Computed values

A surface Ta atom (bonded to 10 Ta, and to O and C of the adsorbate; 0.1 Å above the adsorbate-free surface's top heavy atom; one of 4 alike) beside intact adsorbed Mo(CO)6 on bare Ta(110) surface (coverage 0.81 per nm²) was studied in r2SCAN+rVV10, where its shortest bond length Ta-Ta equals 2.79 Å, its longest bond length Ta-Ta equals 3.33 Å, its bond length Ta-O (to the adsorbate) equals 2.24 Å and its bond length Ta-C (to the adsorbate) equals 2.31 Å.